Q: What does HSE06 give for Al2 Ni1 Pd1 Tc2 Ti2 in #115 (2/2 superlattice)?
A: The calculated E$_{gap}$ is 0.00 eV.

Q: What does HSE06 give for GeBr$_2$ (germanium dibromide) in #164?
A: The calculated E$_{gap}$ is 2.93 eV.

Q: What does r2SCAN+SOC give for Cu4 Ge1 S2 Sn1 Te4 in #25 (1/1 superlattice) (remark: doubtful: it includes the strain energy of another functional's geometry)?
A: The formation energy from the elements is -0.20 eV/atom.

Q: What does HISS give for Hf4 N2 Ti1 Zr1 in #65 (2/2 superlattice)?
A: The volume is 17.0 Å3/atom.

Q: What does r2SCAN+D3(BJ) give for Pt1 S1 Se3 Sn1 in #8?
A: The average distance between Sn and its 6 nearest neighbours is 2.656 angstrom.

Experimentally, Mo (Im-3m) has a band gap of 0 eV (a metal, no gap).
Task: estimate the PBEsol+DMFT result for body-centered cubic molybdenum.
Answer: calculated E$_{gap}$ 0.00 eV

Task: estimate the r2SCAN result for Pd1 Pt1 Si1 in #129 (1/1 superlattice).
Answer: θ$_D$^el 315.1 K

Task: estimate the r2SCAN result for Ti2TaNbC3 in P21/m (2 + 2 superlattice).
Answer: formation energy from the elements -0.88 eV/atom

Q: What does HSE06 give for Ag2 Al1 Ga1 S4 in #156 (2/2 superlattice)?
A: The formation energy from the elements is -0.66 eV/atom.

Task: estimate the LDA result for Al3 Ga3 Ir2 Rh4 in #47 (1/1 superlattice).
Answer: calculated E$_{gap}$ 0.00 eV

Q: What does r2SCAN give for Nb2 Ni1 Pt1 in #10 (2/2 superlattice)?
A: The D$_{calc}$ is 11.99 g/cm^3, the mean nearest-neighbor separation is 2.666 angstrom, the lattice parameter a is 4.926 angstrom, the b-axis length is 2.760 angstrom, the lattice parameter c is 8.960 angstrom and the β (conventional cell) is 90.41 °.

Q: What does r2SCAN+rVV10 give for a sheet of SnGeTe2?
A: The formation energy from the elements is -0.02 eV/atom.

Q: What does LDA give for Au2 Ta5 V1 in #115?
A: The magnetic moment per atom is 0.12 μB per atom.

Q: What does PBEsol give for Ca1 Mg1 N3 P1 in #8 (2/2 superlattice)?
A: The threshold energy for strong absorption (10 per micrometer) is 4.073 eV, the reflectance R at λ = 589 nm is 15.46 %, the refractive index at 589 nm is 2.296, the k at 589 nm is 0.000, the refractive index at 193 nm is 2.457 and the k at 193 nm is 1.143.

Q: What does SevenNet-0 (machine-learned potential) give for S2 Se1 Te1 Zn4 in #82?
A: The bulk modulus K is 58 GPa.

Q: What does vdW-DF-cx give for HfSb$_2$ (hafnium diantimonide) in #129?
A: The DOS within ~0.4 eV of E$_F$ is 0.356 states/eV per atom.

Task: estimate the PBEsol result for Bi1 Li2 Sb1 Sr2 Te6 in #2 (2/2 superlattice).
Answer: harmonic average of the effective mass of holes over crystal directions 0.523 m_0

Q: What does PBEsol give for Co1 Ge1 Zr1 in #62?
A: The calculated E$_{gap}$ is 0.00 eV.

Task: estimate the r2SCAN result for ordered Ta$_{0.5}$Nb$_{0.5}$N in #51 (1/1 superlattice).
Answer: DOS within ~0.4 eV of E$_F$ 0.175 states/eV per atom

Task: estimate the PBEsol result for SnTe$_2$ (tin ditelluride) in #186.
Answer: DOS within ~0.4 eV of E$_F$ 0.559 states/eV per atom

Task: estimate the r2SCAN result for α-PtO2 in P-3m1.
Answer: harmonic average of the effective mass of holes over crystal directions 2.309 m_0

Task: estimate the r2SCAN+rVV10 result for Hf1 Nb1 S2 Te2 in #156.
Answer: lattice parameter a 3.654 angstrom, lattice parameter c 12.83 angstrom, D$_{calc}$ 6.612 g/cm^3, mean nearest-neighbor separation 2.621 angstrom and average distance between S and its 3 nearest neighbours 2.509 angstrom

Task: estimate the LDA result for Co4 Fe1 Pd3 in #139.
Answer: magnetic moment per atom 1.32 μB per atom

Q: What does PBEsol give for Au1 B4 Mg1 in #191 (1/1 superlattice)?
A: The volume is 9.8 Å3/atom.

Task: estimate the mTASK result for In2 N1 in #186.
Answer: DOS within ~0.4 eV of E$_F$ 0.200 states/eV per atom

Q: What does HSE06 give for Ca1 Mg1 Pb2 Sr2 in #14 (2/2 superlattice) (remark: doubtful: the k-mesh, or the interpolation on it, may be too coarse)?
A: The calculated E$_{gap}$ is 0.37 eV.

Task: estimate the PBEsol result for Zn4TeSSe2 in P2221 (2 + 2 superlattice).
Answer: volume 22.8 Å3/atom

Q: What does SevenNet-0 (machine-learned potential) give for Co4 Cu3 Ni3 Pt2 in #25 (1/1 superlattice)?
A: The volume is 12.1 Å3/atom.

Q: What does LAK give for Pd1 Ru1 in #164 (4/4 superlattice)?
A: The DOS within ~0.4 eV of E$_F$ is 1.176 states/eV per atom.

Task: estimate the HSE06 result for As1 Nb1 Sn1 in #129.
Answer: DOS within ~0.4 eV of E$_F$ 0.246 states/eV per atom

Task: estimate the PBEsol result for Cs3 Rb1 Sb4 Sn4 in #8.
Answer: volume 39.6 Å3/atom

Task: estimate the PBEsol result for Fe1 Mg1 Pd2 in #47 (remark: not the ground state).
Answer: calculated E$_{gap}$ 0.00 eV